Calculated properties

Cd<sub>2</sub>BiPO<sub>6</sub> (Cmc2<sub>1</sub>) by r²SCAN (remark: doubtful: it includes the strain energy of another functional's geometry) -> E<sub>f</sub> -1.8 eV atom⁻¹
MoW3Te8 (Cc) by r2SCAN+D3(BJ) -> cell volume per atom 26 Å³/atom
HgZn5S5Se (P3m1) by Stillinger-Weber (force field) -> bulk modulus B 83 GPa
ordered SnS<sub>0.2</sub>Te<sub>0.8</sub> (R-3m) by MACE-MPA-0 (machine-learned potential) -> C44 32.18 GPa, ν<sub>VRH</sub> 0.285, longitudinal acoustic velocity (polycrystalline average) 3.333 km/s, isotropic aggregate V<sub>S</sub> 1.827 km/s, Debye temperature Θ<sub>D</sub> from the average sound velocity 193.0 K